LDA gives orthorhombic NiSi (nickel monosilicide) [Pmmn] ((010) plane strained biaxially by +1.2%) a lowest optical-branch frequency at the BZ center (negative for an imaginary mode) of 180.2 cm-1. PBEsol predicts that cubic Zn4SeS3 [P-43m] (under 10 GPa) has a lowest optical-branch frequency at the BZ center (negative for an imaginary mode) of 60.59 cm-1, an average electronic part of the relative permittivity of 6.346, a long-wavelength refractive index n∞ averaged over polarisation directions of 2.519 and a birefringence (ne − no) of 0.000. GFN1-xTB (tight binding) predicts that trigonal SnSi5C6 [P3m1] has a lowest optical-branch frequency at the BZ center (negative for an imaginary mode) of 80.08 cm-1. r²SCAN gives WO3 [P-421m] (+1.5% uniaxial strain along [110]) a lowest optical-branch frequency at the BZ center (negative for an imaginary mode) of -31.82 cm-1. LDA gives Na2Li2TeSe [R3m] a lowest optical-branch frequency at the BZ center (negative for an imaginary mode) of 58.58 cm-1. PBE gives ZnSiN2 [R3m] (-2.25% uniaxial strain along [11-20]) a lowest optical-branch frequency at the BZ center (negative for an imaginary mode) of 153.6 cm-1. r²SCAN gives lonsdaleite germanium (under uniaxial strain of +1.6% in the [11-20] direction) a lowest optical-branch frequency at the BZ center (negative for an imaginary mode) of 54.57 cm-1. GFN1-xTB (tight binding) gives hexagonal MoSSe [P6_3mc] (remark: doubtful: it relaxed to a cell whose proportions differ from the given one's by over 8%) a lowest optical-branch frequency at the BZ center (negative for an imaginary mode) of 17.58 cm-1. PBEsol predicts that CsKBr2 [P-3m1] (-0.75% biaxial strain in the (0001) plane) has a lowest optical-branch frequency at the BZ center (negative for an imaginary mode) of 53.50 cm-1 and an average electronic part of the relative permittivity of 2.683. r²SCAN predicts that HfZrTi2N4 [Pmmm] (-0.8% biaxial strain in the (010) plane) has a lowest optical-branch frequency at the BZ center (negative for an imaginary mode) of 122.0 cm-1. GFN1-xTB (tight binding) predicts that NbW3S7Se [P3m1] has a lowest optical-branch frequency at the BZ center (negative for an imaginary mode) of 12.20 cm-1. revPBE predicts that fluorite cadmium(II) fluoride has a lowest optical-branch frequency at the BZ center (negative for an imaginary mode) of 175.5 cm-1. r2SCAN+D3(BJ) gives orthorhombic BPS4 (boron thiophosphate) [I222] ((001) plane strained biaxially by +2.4%) a lowest optical-branch frequency at the BZ center (negative for an imaginary mode) of 81.20 cm-1. PET-OMAD-S (machine-learned potential) gives hexagonal TiNbAlC [P-6m2] a lowest optical-branch frequency at the BZ center (negative for an imaginary mode) of 84.60 cm-1. PBEsol predicts that orthorhombic Zn2SSe [Pmn2_1] ((010) plane strained biaxially by +1.6%) has a lowest optical-branch frequency at the BZ center (negative for an imaginary mode) of 57.71 cm-1, an average electronic part of the relative permittivity of 6.670 and a long-wavelength refractive index n∞ averaged over polarisation directions of 2.583. PET-OMAD-S (machine-learned potential) predicts that trigonal ZrWC [P3m1] has a lowest optical-branch frequency at the BZ center (negative for an imaginary mode) of 128.2 cm-1.